First-principles data

scalar-relativistic Hartree-Fock run on C–V pair (neutral atoms, isolated), lowest electronic state found, head-on collision, by centre-of-mass energy (remark: not checked against measurements) finished: turning-point distance for a collision energy of 3 eV = 1.354 Å, turning-point distance for a collision energy of 10 eV = 1.121 Å, turning-point distance for a collision energy of 30 eV = 0.921 Å, turning-point distance for a collision energy of 100 eV = 0.711 Å, turning-point distance for a collision energy of 300 eV = 0.525 Å, turning-point distance for a collision energy of 1000 eV = 0.3292 Å
rev-vdW-DF2 run on elementary step CH2CHCH* + * → CH2CHC* + H* on Ir(111) (remark: not checked against measurements) finished: reaction energy for separately adsorbed reactants and products = -0.20 eV
PW6B95-D3(BJ)//ωB97X-D3(BJ) run on the reactant complex of the gas-phase ligand exchange SnCl2 + AlH3 → SnHCl + AlH2Cl, singlet (remark: not checked against measurements) finished: relative enthalpy ΔH at 298 K (isolated reactants taken as zero) = -21.6 kJ mol⁻¹
r²SCAN+rVV10 run on Mo(110) (clean surface), surface Mo atom (bonded to 10 Mo, and to C of the adsorbate; level with the adsorbate-free surface's top heavy atom) beside the adsorbed product of the step Me* → CH2* + H* (earlier: Me is adsorbed alone), coverage 0.89 per nm² (remark: the product may have lower forms) finished: shortest Mo–Mo bond = 2.67 Å, longest Mo-Mo bond distance = 3.19 Å, Mo(surface)-C(adsorbate) bond distance = 2.17 Å
LAK on r²SCAN geometries run on amorphous In-Ga-Zn oxide (In:Ga:Zn = 5:1:6), O atom (neighbours Zn at 1.98 Å (which has 4 O), Zn at 1.99 Å (5 O), Zn at 2.04 Å (4 O), In at 2.20 Å (5 O); 2.46 Å from the defect) at interstitial H (charge 0; as H on metal; nearest metals Zn at 1.7 Å, In at 2.5 Å, Zn at 3.1 Å, In at 3.1 Å and In at 3.3 Å) (remark: a learned potential made the glass; the structure isn't a minimum in HSE06; this form is never the stable one in HSE06) finished: ¹⁷O a_iso = -43.1 MHz, ¹⁷O hyperfine coupling Axx (smallest-magnitude principal value) = -22.7 MHz, intermediate-magnitude principal component of the oxygen-17 hyperfine interaction = -23.0 MHz, principal value of A(¹⁷O) with the largest magnitude = -83.5 MHz
CCSD(T)//ωB97X-D3(BJ) run on gaseous AcOEt, name: ethyl acetate (remark: not checked against measurements; not a one-electron transition, so may not be a spectrum's first strong band; the ion is at best metastable) finished: vertical photodetachment energy of the anion (loosely associated fragments) = 3.96 eV
DFT (r2SCAN) run on calcium-doped wurtzite ZnO (4.17% of cation sites), stress-free, one quasi-random Zn46Ca2O48 cell, uniform polarization reversal through the layered hexagonal structure (remark: the same calculation in r2SCAN+rVV10 missed its lab check; real films switch at far lower fields) finished: intrinsic coercive field from the maximum slope of the switching path, forward = 18.0 MV/cm, intrinsic coercive field from the maximum slope of the switching path, backward = 18.0 MV/cm
DFT (r2SCAN) run on antipolar Pbca-HfO2 with 6.25% of the host cations replaced by silicon, clamped to the polar phase's (001) plane at 0% biaxial strain, in its own lowest orientation, one quasi-random Hf30Si2O64 cell (remark: not checked against measurements) finished: shortest lattice parameter of the pseudocubic cell = 4.997 Å, middle pseudocubic lattice parameter = 5.019 Å, length of the longest pseudocubic cell edge = 5.298 Å
ωB97X-D3(BJ) run on gaseous SnO(OH)2⁺, doublet, cation of: dihydroxooxotin finished: zero-point energy = 0.783 eV, lowest harmonic vibrational wavenumber = 137 cm⁻¹, maximum harmonic wavenumber ν̃_max = 3803 cm⁻¹
PBE0-D3(BJ)//ωB97X-D3(BJ) run on gaseous SiMe2(tBu), name: (tert-butyl)dimethylsilicon (remark: not checked against measurements) finished: vertical ionization energy = 7.08 eV, adiabatic ionization energy = 6.08 eV, EA (vertical) = 0.26 eV, VDE of the anion = 1.36 eV
PBEsol ΔSCF on r²SCAN+rVV10 geometries run on clean (0001)-oriented α-Al2O3 surface, Al atom (in C2H5Al; bonded to C, and to 3 O of the surface) of reacted AlEt3 (split into C2H5Al (on O) and 2 × C2H5 (on Al)), coverage 0.73 per nm² (remark: not checked against measurements; other products may be lower) finished: ΔEB(Al 2p3/2) vs. gas-phase Al(C2H5)3 (Al bonded to 3 C) = -0.28 eV
harmonic transition-state theory on r²SCAN+rVV10//rev-vdW-DF2 run on *CH3NH2 → *CH3 + *NH2 on the Al-terminated (100) facet of RuAl (remark: the same calculation in rev-vdW-DF2 missed its lab check on barriers; the program warned about an electronic state) finished: lg(k_fwd/s⁻¹) at 200 °C = -5.6, lg(k_fwd/s⁻¹) at 300 °C = -2.2, lg(k_fwd/s⁻¹) at 400 °C = 0.2
ωB97M-V/C-PCM//B3LYP-D4 run on aqueous cleavage of the Si-Si bond of Si(OH)3-SiH2BH3⁻ (a cluster model of boron-doped silicon) by HF, 3 further explicit waters, etchant at 1 mol/L, associative path (remark: this method missed its lab check) finished: Gibbs free energy of the reactant complex relative to the separated reactants at 25 °C = 15.7 kJ mol⁻¹, ΔG of TS1 for Si-F bond formation at 25 °C with respect to the separate reactants = 94.9 kJ mol⁻¹, ΔG(INT) vs. separated reactants (adduct, 25 °C) = 69.0 kJ mol⁻¹, ΔG‡ of TS2 for Si–Si scission with 2 H transfers at 25 °C, measured from the separated reactants = 178.7 kJ mol⁻¹, ΔG of the product complex vs. separated reactants (25 °C) = -127.3 kJ mol⁻¹
LAK on r²SCAN geometries run on amorphous In-Ga mixed oxide with a molar In-to-Ga ratio of 1:5, O atom (bonded to 1 In and 2 Ga; 3.70 Å from the defect) at an O vacancy holding one H (charge +1; as H on metal; the missing O was bonded to 1 In and 3 Ga; nearest metals Ga at 2.0 Å, In at 2.3 Å, Ga at 2.4 Å, Ga at 2.9 Å and In at 3.6 Å) (remark: such values missed their lab check; a learned potential made the glass) finished: oxygen-17 quadrupolar coupling C_Q = 5.52 MHz
r²SCAN+SOC run on RhGa3 in #136, r2SCAN structure finished: areal ballistic conductance for transport normal to the (001) plane = 0.159 ×10¹⁵ S/m², areal ballistic conductance for transport normal to the (100) plane = 0.102 ×10¹⁵ S/m², areal ballistic conductance for transport normal to the (110) plane = 0.103 ×10¹⁵ S/m², areal ballistic conductance for transport normal to the (101) plane = 0.133 ×10¹⁵ S/m², areal ballistic conductance for transport normal to the (111) plane = 0.126 ×10¹⁵ S/m²
DFT (LDA) run on Ba-doped tetragonal (P42/nmc) HfO2 with Ba on 3.12% of cation sites and compensating vacancies on 1.56% of O sites, stress-free, one quasi-random Hf31BaO63 cell (remark: the same calculation in r2SCAN+rVV10 missed its lab check; the tetragonal cell is distorted, and is tetragonal only on average) finished: average clamped static dielectric constant = 34.6, smallest principal component of the clamped static dielectric tensor = 27.7, intermediate principal clamped static permittivity ε^S = 31.1, largest principal static εr at constant strain = 45.1
B2GP-PLYP-D3(BJ)//ωB97X-D3(BJ) run on the gas-phase dissociative electron attachment e⁻ + IrO2 → IrO⁻ + O (remark: not checked against measurements) finished: thermochemical threshold at 0 K = 3.76 eV
r²SCAN+rVV10 run on β-Si3N4(0001) with surface densities of 6.0 nm⁻² for NH2 and 6.0 nm⁻² for NH, gain peak (mostly the symmetric N-H stretch of weakly hydrogen-bonded NH2 bonded to Si) in the infrared difference spectrum (after less before, reacting groups only, field normal to the surface, 20 cm-1 line width) of the step N-H* + SiMe3Cl → N-SiMe3* + HCl, 1.5 nm² cell (remark: such values missed their lab check in r2SCAN+rVV10; the product may have lower forms) finished: harmonic frequency = 3515 cm⁻¹
r²SCAN ΔSCF on r²SCAN+rVV10 geometries run on clean MgO(100), surface O atom (bonded to 4 Mg, and to Zr of the adsorbate; 0.5 Å above the adsorbate-free surface's top heavy atom) beside intact adsorbed ZrCl4, coverage 0.71 per nm² (remark: its lab check passed, but had no case like this; a bond of the surface opens) finished: O 1s binding energy (referenced to the vacuum level of the adsorbate-free surface, calibrated to one measured line) = 535.73 eV, oxygen 1s core-electron binding energy shift (ΔCEBE) from the same level in the substrate = 1.85 eV, ΔBE_initial(O 1s) vs. substrate peak = 2.48 eV, ΔBE_final(O 1s) vs. substrate peak = -0.63 eV
ωB97M-V/SMD//B3LYP-D4 run on formation of CH3COOH and Si(OH)(SiH3)2(OGeH3) from CH3C(O)OOH and Si(OH)(GeH3)(SiH3)2 in aqueous solution, undissociated molecules at 1 mol/L in pure water, no explicit solvent (remark: checked against only a few measurements) finished: Gibbs free energy of reaction at 25 °C = -447.8 kJ mol⁻¹, ΔE_elec of reaction = -452.1 kJ mol⁻¹
DFT-PBEsol run on antipolar orthorhombic (Pbca) ZrO2 with Ge on 6.25% of the cation sites, clamped to the polar phase's (001) plane at -3% biaxial strain, in its own lowest orientation, one quasi-random Zr30Ge2O64 cell (remark: not checked against measurements) finished: shortest lattice parameter of the pseudocubic cell = 4.882 Å, middle pseudocubic lattice parameter = 5.121 Å, length of the longest pseudocubic cell edge = 5.254 Å
r²SCAN-D4//ωB97X-D3(BJ) run on gaseous ZnMe(OH), name: hydroxo(methyl)zinc (remark: not checked against measurements) finished: vertical ionization energy = 10.28 eV, adiabatic ionization energy = 9.91 eV
PBE0-D3(BJ) run on gas-phase reaction Zr(NMe2)3(NiPr2) → Zr(NHiPr)(NMe2)3 + propene (remark: not checked against measurements) finished: ΔH‡_298K for a single step = 267.6 kJ mol⁻¹, Δ‡S (one step, 298 K, 1 bar) = -12 J/(mol K)
ωB97M-V/SMD//B3LYP-D4 with no outer waters run on aqueous half-reaction [CrO3Cl2]²⁻ + H2O + 3 H⁺ + 3 e⁻ ⇌ [CrCl2(OH)3(H2O)]²⁻ (remark: this method missed its lab check; the method's mean absolute error on like measurements is 0.49 V) finished: standard-state reduction potential referenced to SHE = 1.41 V
LAK on r²SCAN geometries run on amorphous oxide with a metal composition of In:Ga:Zn = 2:2:1, O atom (bonded to 3 In and 1 Ga; 3.06 Å from the defect) at interstitial H (charge -1; as a hydroxyl; nearest metals Ga at 2.4 Å, In at 2.4 Å, Zn at 2.5 Å, Zn at 2.7 Å and In at 3.1 Å) (remark: such values missed their lab check; a learned potential made the glass; metals trap two of the electrons, and in HSE06 such forms are almost never as stable as charge +1; includes a lasting rearrangement of the glass) finished: oxygen-17 quadrupolar coupling C_Q = 1.14 MHz
HSE06 on r²SCAN+rVV10 geometries run on unsupported (100) nanosheet comprising 6 cationic layers of orthorhombic Pbcn-ZrO2, indexed on a 5.0 × 5.6 × 5.2 Å cell, with 2 H2O taken up on each face per 29 Å² cell (remark: this method missed its lab check; the Pbcn crystal isn't quite a minimum; sensitive to the arrangement of H; the k-mesh can miss a band edge) finished: average bulk-referenced IP of the two surfaces = 6.95 eV
LAK with a full core hole on r²SCAN geometries run on amorphous InGaZnO4 (cooled at 270 K/ps), hydroxyl's O at interstitial H (charge +1) (remark: such values missed their lab check; a learned potential made the glass; some sites include a lasting rearrangement of the glass) finished: mean shift of the O K-edge absorption onset for the 3 sites coordinated by 2 In and 1 Zn, relative to the same atom in the defect-free structure = 2.13 eV, mean shift of the O K-edge absorption onset for the 3 sites coordinated by 1 In and 1 Ga, relative to the same atom in the defect-free structure = 2.12 eV, shift of the onset of the O K-edge absorption (relative to the same atom without the defect, mean over the 3 sites where it's bonded to 1 In, 1 Ga and 1 Zn) = 1.78 eV, change in centroid energy of an atom's O K-edge absorption on introducing the defect, average of 16 sites = 1.02 eV, shift in the centre of gravity of the O K-edge absorption with respect to the same atom in the absence of the defect, minimum across 16 sites = 0.34 eV, O K-edge XANES centroid shift vs. the same atom without the defect (max of 16 sites) = 1.57 eV
DFT (r2SCAN) run on platinum dialuminide in #225, fluorite-type structure, in tension along [110], other stresses relaxed finished: Pt-Al bond length (most elongated bond of this type) under a tensile strain of 0% = 2.554 Å, Pt-Al bond length (most elongated bond of this type) under a tensile strain of 1% = 2.562 Å, Pt-Al bond length (most elongated bond of this type) under a tensile strain of 2.5% = 2.575 Å, Pt-Al bond length (most elongated bond of this type) under a tensile strain of 5% = 2.602 Å, Pt-Al bond length (most elongated bond of this type) under a tensile strain of 7.5% = 2.634 Å, Pt-Al bond length (most elongated bond of this type) under a tensile strain of 10% = 2.670 Å
r²SCAN+rVV10 on rescaled rev-vdW-DF2 geometries run on Si-terminated NiSi2(111) surface with one Si atom at 3.0 Å depth replaced by C, C relaxes off the site (remark: the same calculation in rev-vdW-DF2 missed its lab check on pure metals; a whole plane shifted sideways, so it may depend on the slab's size) finished: substitutional defect formation energy (μ_C from gaseous CH4 minus 2 H2, μ_Si from bulk solid Si) = 5.27 eV
PBE0-D3(BJ)/SMD//B3LYP-D4 run on aqueous cleavage of the B-O bond of B(OH)2-OPO(OH)2 (a cluster model of borophosphosilicate glass) by F⁻, 3 further explicit waters, etchant at 1 mol/L, associative path (remark: this method missed its lab check) finished: ΔG‡ at 25 °C (maximum rise in G from the reactants or any prior minimum) = 35.0 kJ mol⁻¹, common logarithm of the transition-state theory (TST) rate per bond per second in 1 molar etchant at 25 °C = 6.7
detailed balance with unit sticking on RPBE//rev-vdW-DF2 run on SiH3I/CoSi(100) with mixed Co/Si termination (remark: the same calculation in rev-vdW-DF2 missed its lab check on binding energies; some starts fell apart, so it may be short-lived) finished: log10 of the thermal desorption rate constant k_des in s⁻¹ at 200 °C = 5.4, log10 of the thermal desorption rate constant k_des in s⁻¹ at 300 °C = 7.3, log10 of the thermal desorption rate constant k_des in s⁻¹ at 400 °C = 8.7
r²SCAN on r²SCAN+rVV10 geometries run on clean NiAl(110), surface Al atom (bonded to 6 Ni and 4 Al, and to Mg of the adsorbate; 0.1 Å below the adsorbate-free surface's top heavy atom) beside intact adsorbed MgCp2, coverage 1.08 per nm² (remark: partly dissociated, with a bond stretched by over 18%) finished: Bader charge on Al in the ground state = 1.50 e, net Bader charge of the core-ionized aluminum atom, core-hole charge included = -0.20 e